| crystal | symmetry | functional | result |
|---|---|---|---|
| MnPd8Au2 | C2/m | r²SCAN with spin–orbit coupling | m_orb(Mn) for M ∥ [203] 0.017 μ_B; m_orb(Au) for M ∥ [203] 0.015 μ_B; orbital moment μL of Mn for spins parallel to [−0.21 0 1] 0.017 μ_B; orbital moment μL of Au for spins parallel to [−0.21 0 1] 0.015 μ_B |
| Fe3CoP4 | Pm | r²SCAN with spin–orbit coupling | orbital moment μL of Co for spins parallel to [−0.28 0 1] 0.008 μ_B |
| VRhPt6 | P4/mmm | r²SCAN with spin–orbit coupling | orbital contribution to the Rh magnetic moment with spins oriented along the c axis 0.046 μ_B; m_orb(V) for M ∥ [110] 0.086 μ_B; m_orb(Rh) for M ∥ [110] 0.070 μ_B |
| CoNi2Ir | P2/m | r²SCAN with spin–orbit coupling | orbital moment μL of Co for spins parallel to [1 0 0.97] 0.083 μ_B; orbital moment μL of Ir for spins parallel to [1 0 0.97] 0.058 μ_B; orbital moment μL of Co for spins parallel to [−0.95 0 1] 0.091 μ_B; orbital moment μL of Ir for spins parallel to [−0.95 0 1] 0.066 μ_B |
| Tl3MnCl5 | I4/mcm | r²SCAN with spin–orbit coupling | orbital contribution to the Mn magnetic moment with spins oriented along the c axis 0.005 μ_B; orbital moment per Mn atom (M ∥ a) 0.006 μ_B |
| Sc3MnNi8 | R3m | r²SCAN with spin–orbit coupling | orbital contribution to the Mn magnetic moment with spins oriented along the c axis 0.012 μ_B; orbital moment per Mn atom (M ∥ a) 0.012 μ_B |
| Cr2SiO4 | Fddd | r²SCAN with spin–orbit coupling | orbital moment per Cr atom (M ∥ a) -0.012 μ_B |
| MnRh2Ir | I4/mmm | r²SCAN with spin–orbit coupling | orbital contribution to the Mn magnetic moment with spins oriented along the c axis 0.050 μ_B; orbital moment per Mn atom (M ∥ a) 0.045 μ_B |
| Fe2TiIn | P4/mmm | r²SCAN with spin–orbit coupling | orbital contribution to the Ti magnetic moment with spins oriented along the c axis -0.033 μ_B; orbital contribution to the In magnetic moment with spins oriented along the c axis 0.002 μ_B; orbital moment per Fe atom (M ∥ a) 0.062 μ_B; orbital moment per Ti atom (M ∥ a) -0.027 μ_B; orbital moment per In atom (M ∥ a) 0.000 μ_B |
| MoI3 | P63/mcm | r²SCAN with spin–orbit coupling | orbital contribution to the Mo magnetic moment with spins oriented along the c axis 0.056 μ_B; m_orb(Mo) for M ∥ [1 −1 0] 0.042 μ_B |
| CrGeON | P4/mmm | r²SCAN with spin–orbit coupling | orbital contribution to the Cr magnetic moment with spins oriented along the c axis -0.013 μ_B |
| Rb2LiCrBr6 | P-3m1 | r²SCAN with spin–orbit coupling | m_orb(Br) for M ∥ [110] 0.002 μ_B; orbital moment μL of Cr for spins parallel to [−0.41 0.41 1] 0.015 μ_B; orbital moment μL of Br for spins parallel to [−0.41 0.41 1] 0.002 μ_B |